DFT results

MS2 predicts that Ba2 In1 N1 Sr1 [P4/mmm, no. 123] has a density of states within about 0.2 eV of the Fermi energy of 1.289 states/eV per atom. r²SCAN+rVV10 gives Te2 Zr1 [R3̄m, no. 166] (-1% isotropic strain within the (0001) plane) a density of states within about 0.2 eV of the Fermi energy of 0.240 states/eV per atom, a ⟨vF⟩ of 4.643 10⁵ m/s, an energy relative to the unstrained structure of 1.868 meV/atom and a mean biaxial stress (tension positive) of -0.845 GPa. LAK predicts that Mo3 Nb1 Zr2 [R3̄m, no. 166] has a density of states within about 0.2 eV of the Fermi energy of 0.636 states/eV per atom. DFT-PBEsol gives Al3 Ga2 Zr1 [P4̄m2, no. 115] a density of states within about 0.2 eV of the Fermi energy of 0.394 states/eV per atom. DFT (LDA) gives Ag1 Nb5 [P4/mmm, no. 123] (same cell size and shape as Nb₅Cu) a density of states within about 0.2 eV of the Fermi energy of 0.906 states/eV per atom. DFT-PBEsol gives Al1 Cu1 Te2 [R3m, no. 160] (+4.5% strain along [11̄00], no Poisson relaxation) a density of states within about 0.2 eV of the Fermi energy of 0.113 states/eV per atom, an energy relative to the unstrained structure of 14.30 meV/atom and a σ (uniaxial, tension positive) of 3.704 GPa. DFT (LDA) gives S3 Se1 V1 W1 [P3m1, no. 156] (+1.5% isotropic strain within the (0001) plane) a density of states within about 0.2 eV of the Fermi energy of 0.409 states/eV per atom, a spin polarization ratio near the Fermi energy of -41.46 % and a maximum spin magnetic moment on a single atom of 0.556 Bohr magnetons. optPBE-vdW predicts that C1 Ta2 Zr1 [Cmmm, no. 65] (-1% isotropic strain within the (001) plane) has a density of states within about 0.2 eV of the Fermi energy of 0.523 states/eV per atom, a ⟨vF⟩ of 3.753 10⁵ m/s, an energy relative to the unstrained structure of 4.493 meV/atom and a mean biaxial stress (tension positive) of -4.311 GPa. DFT-HSE06 predicts that NiCu2Sn2 [P-6m2] (+3.6% shear strain between [1-100] and [0001]) has a density of states within about 0.2 eV of the Fermi energy of 0.198 states/eV per atom, an energy relative to the unstrained structure of 3.830 meV/atom and a shear stress of 1.963 GPa. HSEsol+SOC gives Ba1 Ca1 Ge6 Ir2 [Amm2, no. 38] (3 GPa) a density of states within about 0.2 eV of the Fermi energy of 0.302 states/eV per atom. v2-sregTM predicts that Fe2 Mn1 Si1 [Fm3̄m, no. 225] has a density of states within about 0.2 eV of the Fermi energy of 0.977 states/eV per atom, a ⟨vF⟩ of 1.336 10⁵ m/s, a spin polarization ratio near the Fermi energy of 99.10 % and a maximum spin magnetic moment on a single atom of 2.415 Bohr magnetons. vdW-DF3-opt2 predicts that Al1 Pt2 [Fm3̄m, no. 225] has a density of states within about 0.2 eV of the Fermi energy of 0.317 states/eV per atom and a ⟨vF⟩ of 9.599 10⁵ m/s. DFT-r2SCAN gives ZrTiB4 [Immm] a density of states within about 0.2 eV of the Fermi energy of 0.113 states/eV per atom, a Drude ħω_p (rms average over x, y and z) of 4.074 eV and a ρ0λ averaged over transport directions of 22.86 10⁻¹⁶ Ω m². optB86b-vdW predicts that Al1 Lu1 O1 Y2 [P4/mmm, no. 123] (10 GPa) has a density of states within about 0.2 eV of the Fermi energy of 0.508 states/eV per atom. DFT-PBEsol gives Ir4 La1 Sr1 [F4̄3m, no. 216] a density of states within about 0.2 eV of the Fermi energy of 0.998 states/eV per atom, a GH of 57.36 GPa, a Young's modulus (Voigt–Reuss–Hill average) of 155.7 GPa, an elastic constant C11 of 244.9 GPa, an elastic constant C12 of 149.2 GPa and an elastic constant C44 of 64.77 GPa. PBEsol+SOC predicts that Ba2 Ge1 Zn1 [Fm3̄m, no. 225] has a density of states within about 0.2 eV of the Fermi energy of 0.151 states/eV per atom and a ⟨vF⟩ of 4.367 10⁵ m/s.